First-principles data

Within r2SCAN, Zr2CO (No. 166) (pressure: 4 GPa) is found to have an a of 3.263 Å, a lattice parameter c of 16.18 Å, a calculated density of 7.029 g/cm^3, a mean nearest-neighbor separation of 2.288 Å, a shortest center-to-vertex distance in the Zr coordination polyhedron of 2.257 Å and a longest center-to-vertex distance in the Zr coordination polyhedron of 2.379 Å.
Within r2SCAN, MoWO3 (No. 161) is found to have a volume per atom of 10.5 Å3/atom.
Within PBEsol, ordered Sc0.5In0.5N (No. 141) is found to have a n∞ (orientational average) of 3.089.
Cs2PbSe2O8 (No. 166) (same cell size and shape as Rb2PbSe2O8) was studied in r2SCAN, where its orientationally averaged electronic relative permittivity εr,∞ equals 3.322, its n∞ (orientational average) equals 1.823 and its refractive index difference ne − no equals -0.057.
Ba4Si2Se3S5 (P1) was studied in SevenNet-l3i5 (machine-learned potential), where its volume per atom equals 29.3 Å3/atom.
LuScS2BrCl (No. 25) was studied in vdW-DF (remark: without LO-TO splitting), where its highest phonon wavenumber at q = 0 (without LO–TO splitting) equals 320 cm-1.
wurtzite manganese telluride (No. 186) was studied in LDA (remark: not the ground state), where its N(E) within ~0.2 eV of EF equals 0.524 states/eV per atom, its mean Fermi velocity ⟨vF⟩ equals 1.382 10⁵ m/s, its degree of spin polarisation around EF equals -71.57 % and its maximum atom-resolved spin moment equals 4.768 μB. In experiments on MnTe (NiAs type, P63/mmc), the ordered moment is 5 μB (for Mn).
H5NCl2 (No. 44) was studied in rVV10 (remark: doubtful), where its mh* (harmonic average over directions) equals 4.145 mₑ.